Simulation summary

## ZrAsSe (Immm)
rev-vdW-DF2 results
energy of formation: -1.17 eV per atom